Simulation summary

| crystal | space group | system | method | shear modulus G [GPa] | elastic modulus [GPa] |
|---|---|---|---|---|---|
| CoRbGe2O6 | P63/mcm | spin polarisation off | r2SCAN+rVV10 | 42.4 | 108 |
| AlPt2 | C2/m | - | DFT-PBE | 64.1 | 174 |
| EuMgIn3 | I-4m2 | - | DFT-PBE | 22 | 54 |
| NiMnSc2O6 | P21/c | - | r2SCAN+U | 94.8 | 246 |
| Al3Ni6Si | R3m | - | DFT (r2SCAN) | 53 | 145 |
| Tl5RhY | P4/mmm | - | DFT (r2SCAN) | 22.2 | 60 |
| Zn2BeNi2Sc | P6/mmm | - | DFT (r2SCAN) | 46 | 122 |
| CsP2O4N | Cm | - | DFT (r2SCAN) | 25 | 63 |
| Ca3Li3SbAs2 | P-62m | - | DFT (r2SCAN) | 38.4 | 90 |
| Al2Fe15Lu2 | R-3m | - | DFT-PBE | 68 | 174 |
| Hf2GeH | I4/mcm | - | DFT (r2SCAN) | 101 | 248 |
| Ca2TlSbTe4 | Cmmm | - | DFT (r2SCAN) | 22.6 | 56 |